Compound	Case	Functional	Remark	Result
dissociation of adsorbed Ir(cyclo[C(CHCH$_3$)CHCHCHCH]) into Ir* and cyclo[C(CHCH$_3$)CHCHCHCH]* on Ir(111)	-	harmonic transition-state theory on r2SCAN+rVV10//rev-vdW-DF2	the same calculation in rev-vdW-DF2 missed its lab check on barriers	decadic logarithm of the forward rate coefficient in s⁻¹ at 200 °C -0.6; decadic logarithm of the forward rate coefficient in s⁻¹ at 300 °C 1.7; decadic logarithm of the forward rate coefficient in s⁻¹ at 400 °C 3.3; log10 of the reverse rate constant in s⁻¹ at 300 °C, per site at unit coverages 1.9
a-InGaZnO$_4$ (low density, 4.75 g/cc)	Zn atom (bonded to 4 O; 3.08 Å from the defect) at an O vacancy holding two H (charge +2; as one H on metal and a hydroxyl; the missing O was bonded to 2 In, 1 Ga and 1 Zn; nearest metals Ga at 1.9 Å, In at 2.2 Å, In at 2.6 Å, Zn at 2.6 Å and Zn at 3.5 Å)	r2SCAN meta-GGA	such values missed their lab check; a learned potential made the glass	⁶⁷Zn C_Q 26.0 MHz; asymmetry parameter η of the electric field gradient tensor 0.65